Computed values

C vacancy with added 4 H near the interface of SiO2 on the polar faces of 4H-SiC, 3.8 Å into the 4H-SiC from its (0001) silicon-face interface with SiO2 (interface 1) | HISS (remark: one site in one model; shallow levels aren't counted) | stable charge with the Fermi level at the VBM of 4H-SiC: 2 e | stable charge with the Fermi level at the CBM of 4H-SiC: 0.00 e